Q: What does r2SCAN+rVV10 give for one Ag atom on free-standing monolayer h-BN with a six-atom hole (one ring) whose 6 rim atoms each carry one H (where it lands)?
A: The shortest Ag–H interatomic distance is 2.41 Å.